DFT results

| crystal | space group | case | functional | remark | result |
|---|---|---|---|---|---|
| Pb<sub>2</sub>H<sub>3</sub>Br | P-3m1 | - | EV93 | doubtful: the gap is so narrow that the bands may be crossed or inverted | calculated smallest direct gap 2.214 eV |
| SnMgAg<sub>2</sub>S<sub>4</sub> | I-42m | - | M11 | - | calculated smallest direct gap 6.251 eV |
| C3H5N3O8 | Cmc21 | - | r2SCAN+D4 | - | calculated smallest direct gap 4.111 eV |
| RhTeBr | P3m1 | - | HSE06 | - | calculated smallest direct gap 2.131 eV; hole mass (harmonic mean over directions) 1.098 m_e |
| Li<sub>5</sub>PO | P4/mmm | - | HSE06 | - | calculated smallest direct gap 2.155 eV; hole mass (harmonic mean over directions) 0.372 m_e |
| ordered K<sub>0.5</sub>Na<sub>0.5</sub>TaO<sub>3</sub> | Amm2 | +4.5% equibiaxial strain in (001), other strain components zero | HSE06@PBE | - | calculated smallest direct gap 4.160 eV |
| ZrHfSnS6 | P3m1 | - | PBEsol0 | - | calculated smallest direct gap 3.126 eV |
| SnSr<sub>2</sub>Te<sub>3</sub> | P-3m1 | - | r2SCAN50 | - | calculated smallest direct gap 3.693 eV |
| C4Br4S3 | P-1 | at 3 GPa | HSE06+D3 | - | calculated smallest direct gap 2.498 eV; hole mass (harmonic mean over directions) 2.593 m_e |
| HfGeSeTe<sub>3</sub> | Cmc2<sub>1</sub> | at 4 gigapascals | r²SCAN | - | calculated smallest direct gap 0.398 eV |
| RbZnInCl6 | P312 | on the lattice of CsZnInCl6 | evGW0@r2SCAN | - | calculated smallest direct gap 6.897 eV |
| TiSnPb<sub>2</sub>O<sub>6</sub> | P4/mmm | - | QSGW | - | calculated smallest direct gap 3.735 eV; median energy of the optical transitions 7.980 eV |